trigonal ZnCd5S2Te4 in No. 156 | PBEsol | bulk modulus: 47 GPa